Calculated properties

Within SevenNet-0 (machine-learned potential), Ba2SrTl2AsP3 (Cm) is found to have a formation energy of -0.70 eV atom⁻¹.